Computed values

ωB97M-V/C-PCM//B3LYP-D4 predicts that the aqueous cleavage of the In-O bond of In(OH)2(H2O)-OZn(OH)(H2O)2 (a cluster model of an oxide of In, Ga, Zn or Sn, such as IGZO or ITO) by OH⁻ (3 further explicit waters, etchant at 1 mol/L, hydrolysis) (remark: this method missed its lab check; includes the metal's uptake of water; the metal may hold too few waters; forms with a further bridge, which can be much lower, were left out) has a Gibbs free energy of the reactant complex relative to the separated reactants at 25 °C of -64.1 kJ/mol, a Gibbs free energy of activation for In–O bond cleavage at 25 °C relative to the separated reactants of -19.9 kJ/mol and a Gibbs free energy of the product complex relative to the separated reactants at 25 °C of -36.3 kJ/mol.

ωB97M-V/SMD//B3LYP-D4 gives Si–N bond cleavage in Si(OSiH₃)(NH₂)₂-NHSiH₃ (silicon oxynitride cluster model) by H2O in aqueous solution (3 further explicit waters, in pure water, associative path) (remark: this method missed its lab check) a Gibbs free energy of the reactant complex relative to the separated reactants at 25 °C of 15.7 kJ/mol, an activation free energy from the separated reactants to the first transition state (Si–O bond formation) at 25 °C of 83.7 kJ/mol, a ΔG for forming the first intermediate, an adduct, from the separate reactants at 25 °C of -11.4 kJ/mol, a relative free energy at 25 °C of the adduct formed as the second intermediate, with the sum of the isolated reactants set to zero of 39.2 kJ/mol, a Gibbs energy ΔG at 25 °C of the third intermediate (an adduct) referenced to infinitely separated reactants of 11.3 kJ/mol and a G(TS4) − G(separated reactants) for Si-N cleavage at 25 °C of 15.7 kJ/mol.